Simulation summary

| Crystal | Case | Functional | Remark | Ea (from the adsorbed state) [eV] | Barrier height relative to the separated reactants [eV] |
|---|---|---|---|---|---|
| α-cristobalite SiO2(101) at a single-silanol coverage of 4.9 groups/nm² | etch step (*O)3Si(CF3) + HF(g) + H2O(g) → (*O)2SiF(CF3) + *OH + H2O(g) (HF breaking the Si-O back bond, with H2O as the proton's relay), lateral cell size: 1.63 nm² | HSE06-D3(BJ)//r2SCAN+rVV10 with a CCSD(T) cluster correction | r2SCAN+rVV10 missed its lab check on barriers; a lower path may exist; the saddle may be that of another motion | 1.57 | 0.39 |